1. splitting of Ru(C2H5)F4* into RuF4* + C2H5* on the mixed aluminum/ruthenium-terminated RuAl(110) surface: optB88-vdW//rev-vdW-DF2 (remark: the same calculation in rev-vdW-DF2 missed its lab check; only an estimate, as no saddle converged) activation barrier from the adsorbed reactant 1.35 eV
2. F ingress at the Sc-terminated (010) face of ScSi, a, b, c with c < a < b, 10.3 atoms of F per nm² adsorbed (6 per cell), weakest-bound atom's move from its most favourable surface site to its most favourable site at most 2.15 Å below the surface, the others remaining on the surface: rev-vdW-DF2 (remark: not checked against measurements; rough, as the saddle is mainly a motion of other atoms; the saddle leads to a state with another adatom moved) zero-point correction to the barrier -0.01 eV, rate prefactor (300 °C) 5e+12 s⁻¹
3. HF2⁻ attack on a Zr(OH)3-OZr(OH)3 cluster representing ZrO2 with Zr–O bond rupture in aqueous medium, 2 additional explicit water molecules, 1 M etchant, pathway in which the metal first binds the incoming group: PBE0-D3(BJ)/SMD//B3LYP-D4 (remark: this method missed its lab check; includes the metal's uptake of water; the metal may hold too few waters; forms with a further bridge, which can be much lower, were left out) Gibbs energy of the third intermediate relative to the separated reactants (with the bond whole and a new group other than water on the metal, 25 °C) -115.3 kJ/mol, Gibbs energy of the fourth transition state relative to the separated reactants (Zr-O breaks, 25 °C) -63.1 kJ/mol, Gibbs energy of the product complex relative to the separated reactants (25 °C) -76.9 kJ/mol
4. the reaction SiHI2* → SiHI* + I* on Si/Ti-terminated C54-TiSi2(131) (axes a < b < c): rev-vdW-DF2 (remark: not checked against measurements) reaction energy (each species adsorbed separately) -0.76 eV
5. the reaction Ir(CH2CHCH2)3* → Ir(CH2CHCH2)2(CH2CCH2)* + H* on Ir(111) precovered with 3.1 CH2CHCH2 per nm², 1.61 nm² cell: r²SCAN+rVV10//rev-vdW-DF2 (remark: the same calculation in rev-vdW-DF2 missed its lab check on clean surfaces' barriers; it binds differently on the clean surface) energy of the transition state less that on the clean surface, both relative to the gas 0.82 eV
6. Ruddlesden-Popper Sr4Ti3O10 supercell (2 f.u.) containing 1 La and 1 Na on the Sr sublattice, lowest in energy of the arrangements tried, cell shape and volume relaxed, space group P1: HSE06 on r²SCAN+rVV10 geometries (remark: not checked against measurements; the Ruddlesden-Popper cell can't hold tilts that may lower it) theoretical band gap 3.53 eV
7. unsupported (100) nanosheet comprising 8 cationic layers of t-Hf0.5Zr0.5O2 (P42/nmc), indexed with a = 3.6 Å, b = 3.6 Å, c = 5.2 Å, alternating Hf/Zr layers, coverage of 1 H2O per 37 Å² surface cell on each side: one-shot HSE06 on r²SCAN+rVV10 orbitals and geometries (remark: not checked against measurements; it may have no barrier to the lower form; sensitive to the arrangement of H; only metastable; the k-mesh can miss a band edge) ionisation energy (mean of both faces) 7.42 eV, electron affinity (mean of both faces) 1.60 eV
8. cubic aluminium antimonide, Ca substituting for Al, at the chemical-potential limit giving the lowest formation energy, Δμ(Ca) = -2.25 eV, Δμ(Al) = -0.48 eV (elemental references): r²SCAN+rVV10 with HSE06 band edges (remark: not converged with the cell's size; not checked against measurements) formation energy with Fermi level at valence band top (charge +1) 2.20 eV
9. c-boron monophosphide, K substituting for B: DFT-HSE06 highest stable charge 1 e, lowest stable charge -2 e
10. amorphous mixed oxide of indium, gallium and zinc in the atomic proportions 1:3:2, O atom (bonded to 1 Ga and 2 Zn; to 1 Ga and 3 Zn without the defect; 2.96 Å from the defect) at an O vacancy holding two H (charge 0; as two H on metals; the missing O was bonded to 2 Ga and 2 Zn; nearest metals Zn at 1.9 Å, Ga at 2.0 Å, Ga at 2.1 Å, Zn at 2.4 Å and Zn at 3.4 Å): DFT-r2SCAN (remark: not checked against measurements; a learned potential made the glass; with the core hole its sign may differ) initial-state O 1s binding-energy shift (relative to its element's mean in the defect-free film) -0.56 eV, initial-state O 1s binding-energy shift (relative to the same atom without the defect) -0.13 eV
11. an antiparallel bilayer of GaSe-type AlTe sliding from AbbA BaaB to AbbA CbbC stacking, sites lettered from the bottom, anions in capitals: optB86b-vdW (remark: not checked against measurements) lattice constant (fixed at the lone layer's) 4.080 Å
12. bare alpha-Al2O3(0001), reaction Al* + 3 HCl(g) + N2H4(g) → Al vacancy holding 3 H + AlCl3(N2H4)(g) at a top Al atom (originally bonded to 3 O), surface unit cell of 1.37 nm²: ωB97M-V//r²SCAN+rVV10 (remark: not checked against measurements) overall reaction energy per atom removed -2.98 eV
13. rearranged form of amorphous InGaZnO4 with OH, then modified (added HF: 5.2 per nm²), recoil ejection of ZnF from the surface, kick along the outward normal to the group ZnF as a whole with ligands that it shared with its neighbours, which has 3 Zn-O, 1 Zn-F and 1 F-Zn bonds to the surface and whose Zn lies 3.80 Å below the highest atom, 1.16 nm² cell at 0 K: r²SCAN molecular dynamics (remark: not checked against measurements; may be off, as the trajectory didn't conserve energy well; it passes close to another atom; a learned potential made the glass; the threshold for a recoil of one of its atoms alone could be quite different) threshold recoil energy (at which the Zn leaves as ZnF2(OH2)) 10.7 eV
14. zinc-blende GaAs (F-43m), Co on Ga's site, charge -1, spin 3/2, about Td symmetry, nucleus: Ga with 4 As at 2.45 to 2.46 Å, 8.01 Å from the atom with the most spin, mean of 12 alike: DFT-HSE06 (remark: the isotropic part lacks core polarization) principal ⁶⁹Ga hyperfine value (smallest in size) 2.60 MHz, principal ⁶⁹Ga hyperfine value (middle in size) 2.61 MHz, principal ⁶⁹Ga hyperfine value (largest in size) 3.10 MHz
15. (101) surface of α-cristobalite SiO2 with 4.9 Q³ silanols per nm², reaction O-W(NtBu)2(NMe2)* + N2H4 → O-W(NtBu)2(NHNH2)* + HNMe2 (co-reactant's ligand exchange; following O-H* + W(NtBu)2(NMe2)2 → O-W(NtBu)2(NMe2)* + HNMe2; the grafted W is bonded to one O of the surface), 1.63 nm² surface cell: HSE06-D3(BJ)//r²SCAN+rVV10 (remark: not checked against measurements) adsorption energy before reaction (negative if bound) -0.80 eV, reaction energy (from the separated reactants to the separated products) 0.13 eV, reaction energy (from the separated reactants to the separated products, at the best site found) -0.12 eV, reaction energy (from the separated reactants to the adsorbed products, before desorption) -0.45 eV, desorption energy of the gaseous product 0.59 eV
16. bare AlN(10-10), ordered monolayer of the phosphonic acid C6H7O3P (R-PO(OH)2 → RPO3H* + H*, R = phenyl, H* on a surface anion), 2.59 molecules per nm², 2 per cell: r²SCAN+rVV10 on rev-vdW-DF2 geometries (remark: this kind of calculation missed its lab check; such changes were mostly too negative; protons moved, so the layer isn't quite the equation's product) change in work function on coating (the step in the vacuum level, with no band bending) 0.67 eV